| crystal | system | functional | remark | result |
|---|---|---|---|---|
| sinoite (disilicon dinitride oxide) | Zn replacing Si (Zn_{Si}), net magnetization 3 μB (q = +1), 2 μB (q = 0), metastable geometry for q = 0 | DD-r²SCAN | the spin is unsure; such values missed their lab check | vertical emission energy for radiative electron capture at charge state +1 5.55 eV; vertical optical ionization energy, electron to the conduction band, initial charge state 0 7.60 eV; vertical optical emission energy, defect to valence band, charge 0 before capture 0.45 eV; vertical optical ionization energy, hole to the valence band, initial charge state +1 2.50 eV |
| gaseous HfCl3(thf) | name: trichloro(tetrahydrofuran)hafnium | ωB97M-V//ωB97X-D3(BJ) | not checked against measurements | AEA 0.73 eV |
| a-TiO2 (4.1 OH/nm²) | reaction OH* + BuSH → SBu* + H2O (BuSH = butanethiol), A = 1.46 nm², P = 10 Pa | transition-state theory on optB88-vdW//r²SCAN+rVV10 | r2SCAN+rVV10 missed its lab check on sticking probabilities; one patch of a glass that a learned potential made | Arrhenius parameter E_a for the rate constant from the adsorbed state at 250 °C 0.37 eV; log10 of the first-order rate constant for reaction of the adsorbed species, in s⁻¹, at 250 °C 8.2; log10 of the reactive sticking coefficient at 250 °C -1.6 |
| clean W(110) | reaction HfCpCl3 → Hf(C5H5)Cl2* + Cl* (HfCpCl3 = trichloro(cyclopentadienyl)hafnium) at a full inhibitor layer of acetic acid (bound by AcOH → C2H3O2* + ½ H2; 7.4 per nm²), less one molecule per cell,, in-plane cell area 1.48 nm² | r²SCAN+rVV10 | its electronic state is in doubt; the inhibitors move aside, over an unknown barrier | reacting Hf···Cl separation at the transition state 3.46 Å; reacting Cl···W separation at the transition state 2.45 Å |